First-principles data

Q: What does RPBE//r2SCAN+rVV10 give for the reconstructed C54 TiSi2(001) slab with 3.8 S per nm² adsorbed (1.57 nm² cell) (remark: a rebuilt layer, which a real surface needn't reach)?
A: The work function Φ is 4.08 eV and the change in work function from the unmodified surface is -0.22 eV.

Task: estimate the rev-vdW-DF2//r2SCAN+rVV10 result for S/Rh(111) with 16.1 S atoms nm⁻² adsorbed on the originally clean surface (0.75 nm² cell) (remark: a rebuilt layer, which a real surface needn't reach; r2SCAN+rVV10 missed its lab check on level shifts; r2SCAN+rVV10's magnetism here may be an artefact).
Answer: work function Φ 5.23 eV and change in work function from the unmodified surface -0.21 eV

Q: What does r2SCAN+rVV10 give for N/Ir(100) with 13.6 N atoms nm⁻² adsorbed on the originally clean surface (1.18 nm² cell) (remark: a rebuilt layer, which a real surface needn't reach; this method missed its lab check on level shifts)?
A: The work function Φ is 5.61 eV and the change in work function from the unmodified surface is -0.13 eV.